First-principles data

At the r2SCAN level, Sm₂Ru₃Sn₅ (space group No. 217) shows a Sm 5d contribution to N(E_F) in states per eV per Sm atom of 0.51, a Ru 4d contribution to N(E_F) in states per eV per Ru atom of 1.05, a Sn 5s contribution to N(E_F) in states per eV per Sn atom of 0.071 and a Sn 5p contribution to N(E_F) in states per eV per Sn atom of 0.59.

At the r2SCAN+rVV10 level, KAuS₂ (space group No. 127) shows an energy above the ground-state hull of 0.0 meV/atom, a cohesive energy per atom of 3.41 eV per atom, a theoretical density of 5.19 g cm⁻³ and a ΔE_f with SOC of -0.706 eV per atom.

According to r2SCAN, Hf2ZnN (space group R-3m) has a bulk modulus B of 154 GPa.

According to r2SCAN, NbV6Mo2 (space group C2/m) has a mean Bader basin volume V_Bader of Nb of 16.3 Å^3, a mean Bader basin volume V_Bader of V of 12.6 Å^3 and a mean Bader basin volume V_Bader of Mo of 18.6 Å^3.

At the r2SCAN+rVV10 shifted to the HSE06 gap level, LiAlPo₂ (space group No. 122) shows an ordinary refractive index at 589 nm of 3.00 and a refractive index for 589 nm light polarised parallel to the c-axis of 3.14.

At the r2SCAN with spin–orbit coupling level, BaGa₂Se₄ (space group No. 97) shows a r²SCAN energy gap with spin-orbit interaction of 2.14 eV.

At the r2SCAN+rVV10 level, recoil-free γ-ray resonance absorption by tin-119 in Ga₂SnI₈ (space group No. 12) shows a Sn isomer shift relative to CaSnO₃ or SnO₂ of 4.05 mm/s, a Sn Mössbauer ΔE_Q of 0.15 mm/s, a Sn-site V_zz of -1.74 ×10²¹ V/m² and an EFG asymmetry parameter η at the Sn site of 0.59.

At the r2SCAN level, Na₂LiGaP₂ (space group No. 64) shows an E_form of -0.68 eV per atom.

According to r2SCAN+rVV10, LiBaTmCl₆ (space group No. 163) has a hole effective mass in the ab plane of 11 mₑ and a hole effective mass along [001] of 5.5 mₑ.

According to HSE06, LaY₃Se₄ (space group No. 194) has a computed bandgap energy of 0.00 eV.

According to r2SCAN+U, CuMnFeO₄ (space group No. 91) has an effective DOS N_v (T = 300 K) of 5.8e+19 cm^-3, a separation of the two highest valence bands in the VBM spin channel of 0.00 eV and an absolute VBM↑–VBM↓ separation of 0.54 eV.

At the r2SCAN level, Nb₂Rh₃In (space group No. 123) shows an In-site V_zz of -3.48 ×10²¹ V/m², an EFG asymmetry parameter η at the In site of 0.00, a magnitude of e²qQ/h at the In site of 65.0 MHz and a frequency of the uppermost In NQR line of 10.8 MHz.

At the r2SCAN+rVV10 level, Ba₈RhP₃I₄ (space group No. 166) shows an average Bader charge of Ba of 1.31 e, an average Bader charge of Rh of -1.61 e, an average Bader charge of P of -1.87 e and an average Bader charge of I of -0.82 e.

According to r2SCAN, Mg2Zn3Sn (space group P63/mmc) has a reflectivity at 450 nm of 72 %, a reflectivity at 550 nm of 68 %, a reflectivity at 633 nm of 71 % and a reflectivity at 650 nm of 72 %.

At the r2SCAN level, Pd₄Au₃Pb (space group No. 139) shows a CIELAB lightness L* of 81, an a* coordinate in CIELAB color space of 0.00, a b* value of 5 and a colour coordinate C* (CIELAB) of 5.

According to r2SCAN+rVV10, Ba₂AsTe₅ (space group No. 8) has a DOS at E_F with SOC of 0.28 per eV per atom.